Crystal & Space group & System & lab value & Functional & Remark & Work function [eV] \\
\hline
tungsten diarsenide(100) slab & C2/m & 12.0 Å film & - & r²SCAN & - & 4.7 \\
W3Ge2Si4 & - & (100) film, about 12 Å thick ({112} on the underlying tetragonal axes), with Pt for the outermost Si & - & revPBE & - & 4.5 \\
B27 titanium monosilicide(001) slab & - & 5.0 Å film & - & BLYP & - & 3.7 \\
strontium digermanide(112̄0) slab & P3̄m1 & 6.2 Å film & - & HSE & doubtful: the k-mesh, or the interpolation on it, may be too coarse & 3.5 \\
C1 N2 Nb3(112̄0) slab & P6̄m2 & 7.5 Å film & - & r²SCAN+D3(BJ) & - & 4.1 \\
thallium gallium sulfide & P3m1 & atomically thin sheet, 4 layers & - & PBEsol+D3 & doubtful & 6.5 \\
AgAl5 & C2/m & (100) surface, 14.0 Å film & - & GGA-PBEsol & - & 4.1 \\
Hf6 S1 Se14 Ta2 Te1 & - & atomically thin sheet & - & GGA-PBE & - & 5.0 \\
Nb1 S1 Se1 & R3m & atomically thin sheet, 4 layers & - & LDA & doubtful & 6.0 \\
N1 Zr2(001) slab & P4₂/mnm & 8.2 Å film & - & GGA-PBE & - & 3.0 \\
Ni1 Pt1(101̄0) slab & R3̄m & 6.2 Å film & - & GGA-PBEsol & - & 5.3 \\
MnP-type chromium monophosphide(001) slab & - & 11.9 Å film & - & GGA-PBE & doubtful & 5.0 \\
gamma-Nb₄N₃(100) slab & - & 8.7 Å film & - & GGA-PBEsol & - & 3.2 \\
Si4 Ti1 Zr1(110) slab & F222 & 4.3 Å film & - & GGA-PBEsol & - & 3.6 \\
hafnium ditelluride & P3̄m1 & atomically thin sheet, 3 layers & - & LDA & - & 5.0 \\
MoC & P63/mmc & (10-10) surface, 7.6 Å film & MoC (phase not stated): work function = 3.8 eV & rVV10 & - & 4.8 \\